First-principles data

CoNi₂CuSn₄ (space group No. 156) was studied in HSE, where its atomic volume equals 17.2 Å³/atom.